Formula  Symmetry  Case  Method  Remark  Result
wurtzite GaN  -  Sb at the N position (Sb_N), charge +1, spin 1/2, about C1 symmetry, nucleus: Ga with 3 N at 1.89 to 1.91 Å and 1 Sb at 2.48 Å, 2.48 Å from the atom with the most spin  DFT-HSE06  -  quadrupole coupling eQVzz/h of ⁶⁹Ga 54.2 MHz; field-gradient asymmetry η 0.13; net spin on the atom (in its Voronoi cell) 0.113 electrons; net s spin on the atom (in its PAW sphere) -0.001 electrons; net p spin on the atom (in its PAW sphere) 0.056 electrons; net d spin on the atom (in its PAW sphere) 0.021 electrons
β-Ga2O3  C2/m  C–H defect pair (C_O–H_i), charge 0, spin 1/2, on the O site with 3 Ga at a mean 1.91 Å, about Cs symmetry, nucleus: Ga with 3 O at 1.84 to 1.88 Å and 1 C at 1.91 Å, 1.91 Å from the atom with the most spin  r2SCAN on HSE06 geometries  this charge is never the stable one  quadrupole coupling eQVzz/h of ⁶⁹Ga -37.2 MHz; net spin on the atom (in its Voronoi cell) 0.001 electrons